Q: What does r2SCAN0 give for trigonal NaAcF₄ (space group P3)?
A: The ΔH_f is -4.10 eV atom⁻¹.